Calculated properties

the study of doping limits (r2SCAN, against HSE06's band edges) gives the gallium nitride GaN an n-type Fermi-level limit below E<sub>C</sub> of -1.20 eV, an E<sub>pin</sub>(p-type) − E<sub>VBM</sub> of 0.14 eV and a lower of the n-type and p-type doping limits of -1.20 eV.
r²SCAN gives the Tb-Fe-Al compound TbFeAl (space group Amm2) a bulk modulus B<sub>0</sub> of 77 GPa.
r²SCAN gives CsInP<sub>2</sub>S<sub>7</sub> (space group C2) a m<sub>e</sub>* of 2.11 m₀.
r2SCAN+rVV10 gives Rb2SeS (space group P31m) a heat of formation of -1.10 eV per atom.